Simulation summary

- Ga<sub>2</sub>ZnSe<sub>4</sub> in P2<sub>1</sub>/m: r2SCAN+rVV10 density 5.30 g/cc, signed distance to the hull of all other phases (positive above) 80 meV/atom, cohesive energy 3.33 eV per atom [experimental value: Ga2ZnSe4 (defect chalcopyrite, I-4): density 5.21 g/cm³ (structure uncertain)]